Calculated properties

| crystal | system | functional | remark | principal value of A(⁴⁷Ti) with the smallest magnitude [MHz] | ⁴⁷Ti principal hyperfine coupling constant (intermediate in magnitude) [MHz] | principal value of A(⁴⁷Ti) with the largest magnitude [MHz] | core spin-polarisation contribution to the ⁴⁷Ti Fermi contact term [MHz] |
|---|---|---|---|---|---|---|---|
| rutile (TiO2) | point defect V(Ti), charge -1, spin 1/2, about C1 symmetry, nucleus: Ti with 6 O at 1.77 to 2.14 Å, 2.88 Å from the atom with the most spin | DFT-HSE06 | this charge is never the stable one; the state is in doubt | 1.46 | 1.93 | 2.00 | -0.12 |